[r²SCAN] rhombohedral YFe2RuB2 (space group R-3m): cell volume per atom = 12.1 Å3/atom
[r²SCAN] hexagonal CaCdSe2 (space group P63/mmc): formation energy per atom = -1.36 eV atom⁻¹
[GGA-PBEsol] Ni23B6 (space group Fm-3m): shear elastic modulus = 97 GPa, elastic modulus = 258 GPa
[r2SCAN+rVV10] tetragonal ZrSn2O6 (space group P42/mnm): formation energy per atom = -2.52 eV atom⁻¹
[r2SCAN+U] rhombohedral Cu3NiO6 (space group R-3): mass per unit volume = 5.95 g cm⁻³, ΔE vs. competing phases = 117 meV/atom, density of states at the Fermi level = 0.21 per eV per atom
[r2SCAN+rVV10] monoclinic SrCaThTe4 (space group P2/m): mass per unit volume = 5.35 g cm⁻³, cohesive energy (E_coh) = 4.63 eV atom⁻¹
[r²SCAN] orthorhombic LaMoN3 (space group Pna21): mass per unit volume = 6.65 g cm⁻³, ΔE vs. competing phases = 98 meV/atom, cohesive energy (E_coh) = 5.79 eV atom⁻¹
[r2SCAN+U] monoclinic Zn2Ni2O5 (space group Cm) (remark: the magnetic order is undecided): net spin moment = 0.14 μB/atom
[r2SCAN+U] monoclinic SrCoO2F (space group P21/c): cell volume per atom = 12.7 Å3/atom
[HSE06+D3] In2Ge3Sb2 (space group Pm): calculated energy band gap = 0.10 eV
[r²SCAN] CuBS2 (space group R-3m): net spin moment = 0.00 μB/atom
[HSE] hexagonal ScBeCF (space group P63mc): calculated E_g (direct) = 3.99 eV
[r²SCAN] orthorhombic Ba2SrGe2 (space group Pnma): cell volume per atom = 33.7 Å3/atom
[r²SCAN] orthorhombic TiPd3Si3 (space group Cmcm): net spin moment = 0.00 μB/atom
[GGA-PBEsol] KTaO3 (space group Pm-3m), (210) surface: surface energy per unit area = 1.13 J m-2
[the RPA on formation and cohesion (on r2SCAN's orbitals)] AlB3C3 (space group R-3c): E_f (RPA) = -0.06 eV atom⁻¹, cohesive energy in the random-phase approximation = 5.96 eV atom⁻¹
[r2SCAN+rVV10] orthorhombic Mn3AlAs3 (space group C2221): max. atomic moment = 3.96 μ_B, volume magnetization μ_0M = 0.00 T, energy change from FM to the most stable non-FM ordering = -382 meV per magnetic atom
[HSE] monoclinic Cs3C2Br (space group Cm): calculated energy band gap = 3.45 eV
[r2SCAN+U] MnFeSc2O6 (space group R3m): bulk modulus K = 191 GPa
[vdW-DF3-opt2] trigonal GeSbTe (space group P-3m1): mass per unit volume = 6.13 g cm⁻³, density of states at the Fermi level = 0.111 per eV per atom
[r²SCAN] rhombohedral MgScAlO4 (space group R3m): net spin moment = 0.00 μB/atom
[r2SCAN+U] orthorhombic Y2CuFeO5 (space group Pnma): mass per unit volume = 5.06 g cm⁻³, ΔE vs. competing phases = 27 meV/atom
[r²SCAN] hexagonal Li2O (space group P-62m), (10-11)-oriented surface: surface energy per unit area = 0.82 J m-2
[GGA-PBEsol] trigonal ZrTa3Fe7Co (space group P3m1): mass per unit volume = 11.85 g cm⁻³, ΔE vs. competing phases = 27 meV/atom, density of states at the Fermi level = 1.23 per eV per atom